Simulation summary

Calculations on a near-interface N DB (backed by 2 Si) in the SiO$_{2}$/Si$_{3}$N$_{4}$ stack (at a depth of 3.7 Å in amorphous Si$_{3}$N$_{4}$ from interface 2) with TASK (remark: one site in one model; a metastable level in HSE06; the glass itself may hold the carrier; the defect moves or rebonds away from this site; the same calculation in HSE06 missed its lab check) yield a (+2/+1) charge transition level above the VBM of amorphous Si$_{3}$N$_{4}$ of 0.05 eV and a (+1/0) charge transition level above the VBM of amorphous Si$_{3}$N$_{4}$ of 0.08 eV.

Calculations on the ligand transfer O* + SOCl2 → O-SOCl* + Cl*, which hands Cl to a top Mo atom (originally bonded to 6 O) on adsorbate-free α-MoO$_{3}$(010) (surface area of 1.29 nm² per cell) with r²SCAN+rVV10 (remark: the slab may be too thin) yield an interatomic Cl-Mo distance in the activated complex (bond made by the reaction) of 2.54 Å, an interatomic S-O distance in the activated complex (bond made by the reaction) of 2.13 Å, a S-Cl separation at the saddle point (bond broken in the reaction) of 3.14 Å and a lower bound on the magnitude of the transition-state imaginary frequency of 113 1/cm.

With LAK + Boltzmann transport, we obtain for PtAl$_{2}$(110) (CaF2 structure) with 1 N_ads per cell (surface cell area 148 Å²) (remark: the same calculation in r2SCAN missed its lab check on pure metals) a degree of diffuse electron scattering, 1 - p (0 when purely specular) of 0.657, a surface-scattering contribution to the resistivity–thickness product per surface, thick-film limit, averaged over current directions of 9.56 μΩ cm nm, a thickness-normalized surface resistivity contribution, Δρ·t per surface, thick film, [1$\bar{1}$0] current direction of 9.10 μΩ cm nm, a thickness-normalized surface resistivity contribution, Δρ·t per surface, thick film, [001] current direction of 10.02 μΩ cm nm, a diffuse surface scattering cross section per defect of 44.6 Å² and a Δ(ρd) at 1 defect/nm², relative to the clean surface of 6.49 μΩ cm nm.

With ωB97X-D3(BJ), we obtain for gaseous W(CO)4(PF3)⁺ (doublet, cation of: tetracarbonyl(trifluorophosphine)tungsten) a highest CO ligand spin population (Hirshfeld) of 0.15 and a Hirshfeld spin population on the trifluorophosphine ligand of 0.04.

With LAK on r²SCAN geometries, we obtain for an In atom (bonded to 5 O; to 6 O without the defect; 2.51 Å from the defect) at an O vacancy (charge +2; the missing O was bonded to 2 In and 2 Zn; nearest metals Zn at 2.1 Å, In at 2.4 Å, In at 2.5 Å, Zn at 2.5 Å and In at 3.2 Å) in amorphous In-Ga-Zn oxide (In:Ga:Zn = 3:1:2) (remark: such values missed their lab check, which had only other elements; a learned potential made the glass; the sign means little, as η is near 1) a C_Q (e²qQ/h) of ¹¹⁵In of -241 MHz.

Calculations on Au on Hf's site in HfZrO4 (space group Cmmm) with G0W0 from r²SCAN + r²SCAN relaxation energies (remark: spin-orbit coupling matters here, and is left out; less sure for a partly filled d or f shell; the host's gap may be too narrow; not converged with the cell's size; not checked against measurements) yield an ε(1-/2-) − E$_{v}$ of 2.79 eV and an ε(2-/3-) − E$_{v}$ of 3.29 eV.

Calculations on trimethylaluminium adsorbed on a full inhibitor layer of aniline (bound by aniline + OH* → C6H6N* + H2O; 4.5 per nm²) on a-Al$_{2}$O$_{3}$ with an OH site density of 7.2 sites/nm² (A = 1.11 nm² per cell) with r²SCAN+rVV10 (remark: not checked against measurements; one patch of a glass that a learned potential made; the slab has a lower form) yield an adsorption energy for molecular (undissociated) adsorption, negative if favorable of -0.50 eV.

Calculations on Ge–Si scission by 2 HF(aq) in the Ge(SiH$_{3}$)(OH)$_{2}$-SiH$_{3}$ cluster representing SiGe (3 additional explicit water molecules, 1 M preassociated etchant, alternative associative pathway, not the lowest path found) with LC-ωPBE-D3(BJ)/SMD//B3LYP-D4 (remark: this method missed its lab check; ωB97M-V's barriers for Ge and SiGe are far above those from measured etch rates) yield an overall free-energy barrier ΔG‡ (25 °C, largest climb from the reactants or any earlier minimum) of 164.3 kJ/mol.